Calculated properties

crystal, symmetry, case, functional, remark, result
zinc-blende AlAs, F-43m, "Be on Al's site next to O on As's site, charge 0, atom: Al with 1 O at 1.92 Å and 3 As at 2.46 to 2.52 Å, 1.9 Å from the defect", r2SCAN ΔSCF, "such values missed their lab check, which had only other elements; one k-point can split like atoms by about 0.3 eV", Al 2p core-level shift (CLS) referenced to the ideal bulk crystal 0.95 eV; initial-state contribution to the Al 2p core-level shift relative to the perfect crystal 0.79 eV; core-hole screening component of the aluminum 2p XPS chemical shift vs. the defect-free crystal 0.16 eV
Ge (germanium), -, "Pt_i center, neutral", HSE06 (partly with r2SCAN force constants) + T-matrix and Boltzmann transport, "the same calculation in r2SCAN missed its lab check; from a small supercell, whose images affect the defect strongly; rough, as an atom is too loosely held to be harmonic", lattice thermal conductivity (LTC) with 1 × 10^17 defects/cm^3 at T = 300 K 66.1 W m⁻¹ K⁻¹; lattice thermal conductivity at 300 K for a defect concentration of 1 × 10¹⁸ cm⁻³ 63.2 W m⁻¹ K⁻¹; lattice heat conductivity for 1 × 10¹⁹ defects per cubic centimeter at 300 K 52.5 W m⁻¹ K⁻¹; lattice heat conductivity for 1 × 10²⁰ defects per cubic centimetre at 300 K 29.4 W m⁻¹ K⁻¹; phonon thermal conductivity at 300 K and a defect density of 1 × 10²¹ cm⁻³ 10.3 W m⁻¹ K⁻¹
"SiHMe3 adsorbed on hydroxylated bixbyite Y2O3(111), with 3.1 bridging OH per nm²", -, "coverage 0.52 per nm², intact", r2SCAN+rVV10, "not checked against measurements; at best metastable, as a reacted form is lower in r2SCAN+rVV10", adsorbate binding energy E_b (more negative = stronger binding) -0.65 eV
a-InGaZnO4 functionalized with OH at 6.9 groups/nm², -, "surface O atom (bonded to H and In, and to Al of the adsorbate; 0.7 Å above the adsorbate-free surface's top heavy atom) beside the adsorbed product of the step O-H* + O-AlCl2* → (O)2AlCl* + HCl (earlier: AlCl3 monomer binds at O-H and loses Cl as HCl), coverage 0.86 per nm²", HSE06 ΔSCF on r2SCAN+rVV10 geometries, "its lab check passed, but had no case like this; one small patch, and a learned potential made the glass; the surface is metastable, as it has a lower form; the product may have lower forms", "O 1s core-level binding energy (CLBE, from the surface's pre-adsorption vacuum level, aligned to one measured peak) 536.67 eV; O 1s core-level shift with respect to the substrate line 2.13 eV"
amorphous In-Ga-Zn-O (In:Ga:Zn = 10:1:1), -, "O atom (bonded to 3 In; 3.15 Å from the defect) at an O vacancy (charge +2; the missing O was bonded to 4 In; nearest metals In at 2.2 Å, In at 2.4 Å, In at 2.7 Å, In at 2.8 Å and In at 3.5 Å)", DFT-r2SCAN, such values missed their lab check; a learned potential made the glass, ¹⁷O NMR quadrupolar coupling parameter C_Q 4.92 MHz; η (EFG) 0.28
α-cristobalite SiO2(101) with 4.9 single silanols per nm², -, "adsorbed product of the step O-Zr(NEtMe)3* + NH3 → O-Zr(NH2)(NEtMe)2* + HNEtMe (earlier: Zr(NEtMe)4 binds at O-H and loses NEtMe as HNEtMe), coverage 0.61 per nm²", r2SCAN on r2SCAN+rVV10 geometries, the product may have lower forms, ΔE_vac (adsorbate-covered minus adsorbate-free surface) -0.49 eV
interstitial O near the interface of Hf0.5Zr0.5O2/SiO2 on Si(001), -, "0.2 Å into the amorphous SiO2 from interface 3, the second interface of SiO2 with Hf0.5Zr0.5O2, bonded to 1 Hf + 2 Si at charge -2", DFT-HSE06, one site in one model, "M_tot (spin) for charge state -2 0.00 Bohr magnetons; d(O–Si), shortest bond of the O atom, q = -2 1.656 angstrom; partial charge of the oxygen atom from intrinsic atomic orbitals, charge state -2 -0.92 e"
VAl3 (vanadium trialuminide), #139, "D022 structure, in shear on (001) along [010], other stresses relaxed", DFT-r2SCAN, -, strain normal to the shear plane at 1.4% shear strain 0.0 %; strain normal to the shear plane at 3.5% shear strain 0.1 %; strain normal to the shear plane at 7% shear strain 0.4 %; strain normal to the shear plane at 10.5% shear strain 1.0 %; strain normal to the shear plane at 14% shear strain 1.6 %; strain normal to the shear plane at 17.5% shear strain 2.4 %
shorted metal-ferroelectric-metal structure of Pca2_1 Hf0.5Zr0.5O2(001) with Mo(110) as top and bottom electrodes, -, "8 cation planes thick, ordered alloy, bcc Mo strained to fit the film, abrupt single-domain model, polarization counted from cubic fluorite, with 1/2 O added and 1/2 H added for each outermost cation at its top interface, polarized toward the top interface", TASK on r2SCAN+rVV10 geometries, not checked against measurements, out-of-plane E-field in the film (negative if depolarizing) -0.4 MV/cm
diffusion of the pair of substitutional S and a vacancy on Si sites along the coincidence interface of tetragonal MoSi2(110) with bcc Ta(110), -, "matched at 3:7 surface cells, rotated by 24.7°, Ta strained by 1.4% and -3.1%", DFT-PBEsol, the same calculation in r2SCAN missed its lab check; an idealized interface, energy change on moving the defect from bulk MoSi2 to the boundary (negative if energetically favourable) -1.29 eV
antiferrodistortive strontium titanium trioxide, -, "Ir_Ti center, charge 0, spin 1/2, about C1 symmetry, nucleus: Ir with 6 O at 1.95 to 2.01 Å, part of the defect and with the most spin", PBEsol on HSE06 geometries, "transition-metal guests' couplings missed their lab check; much of the isotropic part may be the PAW potential's error; the PAW potential made test molecules' isotropic parts too large; some of the distortion may be the host's own; the orbital term is left out, and may be large; the isotropic part lacks core polarization", Fermi contact hyperfine coupling of ¹⁹³Ir -48.1 MHz
"aqueous scission of the Si-Si bond in Si(OH)2-Si by water, assisted by H3PO4, on the edge of a 10-atom silicon cage terminated with H, a cluster model of Si (100)", -, "3 further explicit waters, etchant at 1 mol/L, associative path", B3LYP-D4/C-PCM, this method missed its lab check, "Gibbs free energy rise ΔG (25 °C, between the two barrier-defining points of ωB97M-V) 96.5 kJ/mol"
a-Si3N4 surface model with 4.3 NH2 sites and 4.3 NH sites per nm², -, "etch step (*N)SiF3 + HF(g) + H2O(g) → *NH + H2O(g) + SiF4(g) (HF breaking the last Si-N back bond, with H2O as the proton's relay; once the site has reacted with 2 HF), at the Si that starts bonded to F at 1.58, F at 1.58, F at 1.58 and N at 1.67 Å, whose 1.67 Å bond breaks, 1.16 nm² cell", r2SCAN+rVV10, "one patch of a glass that a learned potential made; one site of one small amorphous model; the surface is metastable, as it has a lower form", "slab valence band maximum (VBM) including surface states, relative to vacuum, before reaction -5.13 eV; vacuum-referenced lowest unoccupied eigenvalue of the slab prior to the step -1.17 eV"
Pca2₁ ZrO2 with Ge on 6.25% and Ce on 6.25% of the cation sites, -, "stress-free, one quasi-random Zr28Ge2Ce2O64 cell, single domain, axis 1 the long one and 3 along the polarization as counted from fluorite", DFT-PBEsol, not checked against measurements, "d33,f piezo coefficient of a clamped thin film (c-axis direction) -6.20 pm/V"
"dangling bond on a Ga atom back-bonded to two As and one O, near the interface between Al2O3 and In0.5Ga0.5As(001) terminated by cations", -, "0.5 Å into the In0.5Ga0.5As from interface 2, the lower cation-terminated (001) face of In0.5Ga0.5As against Al2O3, total charge 0, reaction: Ga-H → bare Ga + H on a nearby anion", HSE06 + transition-state theory with a kT/h prefactor, one path at one site in one model; not checked against measurements, log₁₀ of the forward reaction rate (s⁻¹) including zero-point energy at 125 °C -1.4; log₁₀ of the forward reaction rate (s⁻¹) including zero-point energy at 400 °C 4.7
uncovered (110) face of molybdenum, -, "surface Mo atom (bonded to 10 Mo, and to C and Si of the adsorbate; 0.2 Å above the adsorbate-free surface's top heavy atom; one of 2 alike) beside reacted SiMe3F (split into C2H6FSi (on Mo) and CH3 (on Mo)), coverage 0.89 per nm²", r2SCAN ΔSCF on r2SCAN+rVV10 geometries, "its lab check passed, but had no case like this; other products may be lower", "binding energy of the Mo 3d5/2 photoemission line (zero at the Fermi level, calibrated using one measured line) 227.81 eV; Mo 3d5/2 core-level shift with respect to the substrate line -0.08 eV; Mo 3d5/2 BE shift from the substrate line (initial-state part only) -0.04 eV; final-state contribution to the Mo 3d5/2 core-level shift relative to the substrate peak -0.04 eV"
"initially bare cubic TaN(100), then modified (added O: 7.8 per nm²)", -, "recoil ejection of O from the surface, kick along the outward normal to the O atom, which has 2 O-Ta bonds to the surface and is outermost, 0.77 nm² cell at 0 K, one trajectory after a recoil of 11.1 eV", r2SCAN molecular dynamics, -, "mag. moment on the O (atomic spheres, 54.72 fs) 1.25 Bohr magnetons"
interstitially incorporated Rh in amorphous Na2Si2O5, -, mean over cells' lowest sites, PBEsol on r2SCAN geometries, not checked against measurements; a learned potential made the glass; an electronic state is unsure; inside a band, transition level ε(3+/2+) measured from the VBM -0.19 eV
InP (indium monophosphide), -, "Mg_In-V_P pair, charge +1, spin 1/2, about C3v symmetry, nucleus: P with 4 In at 2.55 to 2.56 Å, 6.29 Å from the atom with the most spin, mean of 3 alike", DD-PBE0 on HSE06 geometries, this charge is never the stable one; the isotropic part lacks core polarization, isotropic ³¹P hyperfine coupling constant 11.1 MHz; dipolar ³¹P hyperfine coupling T (A∥ = A_iso + 2T) 3.01 MHz
Cl diffusion along the coincidence interface of Cu(111) with O-terminated α-quartz SiO2(0001), -, "matched at 4:1 surface cells, rotated by 0°, SiO2 strained by 2.8% and 2.8%", RPBE, the same calculation in r2SCAN missed its lab check; an idealized interface, ΔE_sub of Cl relative to the most stable Cl state there 0.20 eV; energy difference between the substitutional Cl–vacancy pair on Cu sites and the most stable state of Cl there 0.00 eV; excess energy of interstitial or interstitialcy Cl over the most favorable Cl state there 0.44 eV
an intermediate of the gas-phase reaction Si(OCH3)3(CH2CH2CH3) + cyclo[NHSiH2NHSiH2] → Si(OCH3)2(CH2CH2CH3)(NHSiH2NHSiH2OCH3), -, "singlet, with both the old and the new bonds; second reactant: a molecular model of a silazane ring of two Si; surface modeled: silicon nitride", ωB97X-D3(BJ), a structure keeps a stray imaginary mode, "entropy with respect to the infinitely separated reactants (298 K, 1 bar) -225.4 J/(mol K)"
isolated Zr adatom at the B-type step (triangular microfacet) on Au(111), -, -, DFT-PBEsol, the same calculation in r2SCAN+rVV10 missed its lab check on barriers, activation energy for adatom hopping on the upper terrace 0.110 eV
bixbyite diindium trioxide, -, "Hg_In center, charge 0, spin 1/2, on the In site with 6 O at a mean 2.19 Å, about C2 symmetry, nucleus: In with 6 O at 2.12 to 2.23 Å, 2.23 Å from the atom with the most spin, mean of 2 alike", DFT-HSE06, the isotropic part lacks core polarization, ¹¹⁵In isotropic hyperfine constant -62.2 MHz; anisotropic ¹¹⁵In hyperfine interaction constant b (A∥ = a + 2b) -0.61 MHz
a-In-Zn-O (cation ratio In:Zn = 1:2), -, "O atom (bonded to 4 Zn; 3.34 Å from the defect) at an O vacancy with one H 4.2 Å away (charge -1; as H on metal; the missing O was bonded to 2 In and 2 Zn; the metals nearest to the vacant site are In at 1.6 Å, Zn at 2.0 Å, Zn at 2.5 Å, In at 3.1 Å and Zn at 3.3 Å)", HSE06 on r2SCAN geometries, "such values missed their lab check; a learned potential made the glass; it may ionize in a larger cell; metals trap two of the electrons, and in HSE06 such forms are almost never as stable as charge +1", ¹⁷O NMR quadrupolar coupling parameter C_Q -3.66 MHz
amorphous HfO2 on monolayer WS2, -, S atom (bonded to 3 W at 2.37 Å; 3.2 Å from the defect's centre; 1.4 Å into the monolayer WS2 from the other interface) at an S vacancy (charge 0; 1.5 Å into the monolayer WS2 from the interface) in a stack, HSE06 ΔSCF on HSE06+D3(BJ) geometries, atoms' shifts narrowly missed their lab check; one small model of the interface, S 2p BE shift with respect to the mean line of pristine 1L WS2 -0.13 eV
amorphous In-Ga oxide (In:Ga = 1:1), -, "O atom (bonded to 3 In and 1 Ga; to 2 In and 1 Ga without the defect; 3.78 Å from the defect) at an O vacancy (charge +2; the missing O was bonded to 3 In and 1 Ga; nearest metals In at 2.3 Å, Ga at 2.4 Å, In at 2.6 Å, In at 2.8 Å and In at 3.8 Å)", DFT-r2SCAN, such values missed their lab check; a learned potential made the glass, ¹⁷O NMR quadrupolar coupling parameter C_Q -3.08 MHz; η (EFG) 0.51
amorphous In-Ga-Zn-O (In:Ga:Zn = 1:3:2), -, "O atom (neighbours Ga at 1.85 Å (which has 4 O), Zn at 1.90 Å (4 O), Zn at 1.91 Å (4 O)), defect-free, quenched sample 6, 1 eV broadening, energy scale calibrated to ZnO's measured peak", r2SCAN with half a core hole, such values missed their lab check; a learned potential made the glass, X-ray absorption onset E_onset at the O K edge (0.25 Mb criterion) 532.44 eV; center of mass of the O K-edge XAS spectrum between 528 and 548 eV 539.08 eV; position of the 1st of 5 absorption peaks at the O K edge 535.9 eV; energy position of oxygen K-edge XANES peak 2 of 5 538.1 eV; energy position of peak 3 of 5 in the O K-edge absorption spectrum 542.7 eV; energy of the 4th of 5 peaks in the oxygen K-edge X-ray absorption spectrum 545.2 eV
TiC, Fm-3m, "interstitial O, O takes a site of C and pushes that atom out, under 1 bar each of H2O and H2, if no compound forms", DFT-r2SCAN, not checked against measurements, log10 of the oxygen solubility (atoms per host atom) at 100 °C -16.9; log10 of the oxygen solubility (atoms per host atom) at 400 °C -10.0; log10 of the oxygen solubility (atoms per host atom) at 800 °C -6.7
"fluorinated MgO(111), with 13.1 F per nm²", -, "reaction MgCl2* → Mg vacancy + MgCl2(g) at a top Mg atom (originally bonded to 3 O and 3 F), 1.22 nm² cell", r2SCAN+rVV10, not checked against measurements; a state may be metastable, E_des(etch product) 5.15 eV
rock-salt GaN co-doped with 25 at.% Mg and 25 at.% Sn (cation basis), -, "stress-free, one quasi-random Ga24Mg12Sn12N48 cell", r2SCAN+rVV10, not checked against measurements, cell parameter a 4.346 angstrom
the reaction SiH2Cl2* → SiH2Cl* + Cl* on Si-terminated TaSi2(10-12) precovered with 7.9 CH3 per nm², -, 1.53 nm² cell, harmonic transition-state theory on rev-vdW-DF2, "this method missed its lab check on clean surfaces' barriers; the surface itself rearranges; an adsorbed state may be short-lived; it may split as it lands; the layer has a lower arrangement that the search missed; the layer rearranges into a higher form than its reference, and a lower one may exist; the barrier may be far too high, as the top wasn't joined to the reactant; no saddle, as the path falls straight to the products; further bonds break past the saddle", log10 k_fwd (s⁻¹) at 200 °C -12.7; log10 k_fwd (s⁻¹) at 300 °C -8.7; log10 k_fwd (s⁻¹) at 400 °C -5.9
clean Ta(110) single-crystal surface, -, "ordered monolayer of the carboxylic acid C7H5F9O2 (R-COOH → RCOO* + ½ H2, R = 1H,1H,2H,2H-perfluorohexyl), 2.61 molecules per nm², 1 per cell", BEEF-vdW on rev-vdW-DF2 geometries, "not checked against measurements; a carboxylate has bent over, and binds through its carbon too", monolayer formation energy per molecule from the uncoated substrate and the vapor (negative values favorable) -3.33 eV